First-principles data

- RhIr₃ [Pm3̄m, cubic], 193Ir Mössbauer spectrum: r2SCAN iridium isomer shift referenced to metallic iridium 0.24 mm/s
- Sr₂Cu₉Al [Cmmm, orthorhombic]: r2SCAN unscreened free-carrier plasma energy ħω_p 5.30 eV, smallest principal Drude plasma energy ħω_p 4.29 eV, lowest plasmon frequency 8.87 eV, localised surface plasmon Q factor (−ε1/ε2) for 633 nm light 1.3, solar absorptance of an opaque sample 26 %, luminous transmittance T_lum for a 10 nm thin film 42 %
- HfZn₈ [I4/mmm, tetragonal]: r2SCAN average Bader volume per Hf atom 15.3 Å^3, average Bader volume per Zn atom 14.9 Å^3
- Sc₄As₃P [Cmmm, orthorhombic]: r2SCAN incompressibility 94 GPa
- Y₂ScPt₂ [P4/mbm, tetragonal]: r2SCAN lightness (L*) 79, a* -2, CIE b* 12, CIELAB chroma C* 12
- CdSbO₂F [P2₁/m, monoclinic]: r2SCAN + spin-orbit coupling SOC-induced valence-band spin splitting 0.00 meV, coefficient α of the SOC-induced valence-band spin splitting 0.00 eV Å, spin splitting of the conduction band 0.00 meV, spin-splitting parameter α of the conduction band 0.00 eV Å
- Ca₄P [Pm3̄m, cubic]: r2SCAN+rVV10 magnetic moment per atom 0.21 μB per atom
- MoMnIrGe [F4̄3m, cubic], 193Ir Mössbauer spectrum: r2SCAN iridium isomer shift referenced to metallic iridium -0.48 mm/s, ΔEQ(Ir) 0.00 mm/s